Zr2CuZn6 (space group P-3m1), (0001) surface, 11.0 Å film; HSEsol+SOC (remark: doubtful: it includes the strain energy of another functional's geometry); E_surf 1.39 J/m²
LaYAgAl (space group F-43m, #216); PET-OMAD-S (machine-learned potential); bulk modulus B0 58 GPa
BeZn4S3Te2 (space group R3m), (11-20) surface, 5.9 Å film; PET-OMat-S (machine-learned potential); E_surf 0.17 J/m²
BaSrBiAt (space group R3m, #160), K_Sr center, 1 in 7; optPBE-vdW; M_tot per cell 0.911 μ_B; maximum atom-resolved spin moment 0.086 μ_B
SrSnS2 (space group Cm, #8), (010) surface, 8.8 Å film; optB86b-vdW; IP 3.80 eV
Ga3AlP2As2 (space group Pm, #6); M11; theoretical E_gap 5.93 eV
Ca3Co2O6 (space group R-3c, #167); DFT-HSE06; lattice parameter a 9.055 Å; c 10.34 Å [measured: a = 9.079, c = 10.381 Å (K4CdCl6 type)]
La2TaNbO8 (space group P2, #3), Lu_La center (site 1 of 2), 1 in 4; DFT-HSE06 (remark: doubtful: it includes the strain energy of another functional's geometry); energy of substitution 0.45 eV
Pt3Ag5 (space group P4/mmm), neutral Ag vacancy (site 1 of 3), 32-atom cell, Pt-rich; DFT-HSE06 (remark: doubtful: it includes the strain energy of another functional's geometry); defect formation energy 0.66 eV
K3Na3Nb8P5O35 (space group R32, #155), Cl_O center (site 6 of 7), 1 in 35; TM; density of states N(E) averaged over approximately EF ± 0.4 eV 0.166 states/eV per atom
LaRu2B2 (space group Fddd, #70), (010) surface, 9.1 Å film; DFT-HSE06; density of states N(E) averaged over approximately EF ± 0.2 eV 0.370 states/eV per atom
Ir2Ni (space group I4/mmm, #139), (001) surface, 10.8 Å film; SevenNet-l3i5 (machine-learned potential); E_surf 2.85 J/m²
Ge3Si5C6 (space group Cm, #8), neutral V_Si center (site 4 of 5), 42-atom cell, from the pure elements; DFT (LDA) (remark: doubtful: it includes the strain energy of another functional's geometry); defect formation energy 1.06 eV
ZrTi2WN2 (space group Amm2), (010) surface, 3.5 Å film; DFT-r2SCAN; E_surf 2.28 J/m²
Hf2TiTaN (space group P4/mmm, #123), neutral Ti_Ta center, 30-atom cell, from the pure elements; DFT-HSE06 (remark: doubtful: it includes the strain energy of another functional's geometry); defect formation energy -0.04 eV
silica (SiO2) (space group Ibam, #72); HSEsol; theoretical maximum gap around the Fermi energy 7.439 eV; theoretical E_gap (HOMO-LUMO) 7.439 eV [measured: SiO2 (amorphous, fused silica): band gap = 8.9 eV]